Calculated properties

Pt2Mo-type VNi2 (Immm, orthorhombic), (100) slab, 5.0 Å film / DFT (LDA) / calculated band gap Eg: 0.00 eV
MgPb (R-3m), (11-20) surface, 3.6 Å film / DFT (PBE) / N(E) within ~0.2 eV of EF: 0.656 states/eV per atom
trigonal S1 Sn1 Te1 (P3m1, trigonal), two-dimensional crystal, 2 layers / r²SCAN+D3(BJ) / cleaving energy: 0.34 J m⁻²
orthorhombic Al1 Co2 Pt1 (Pmmm, orthorhombic) / revPBE / net spin moment: 0.65 μ_B/atom